DFT results

## (Y, V) co-doped monoclinic HfO2 (P21/c) with 9.38% Y and 9.38% V on the cation sites, σ = 0, single SQS configuration, Hf26Y3V3O64
r2SCAN+rVV10 results
mean Z* of Y: 3.93 e
mean Z* of Hf: 5.23 e
mean Z* of V: 5.57 e
mean Z* of O: -2.57 e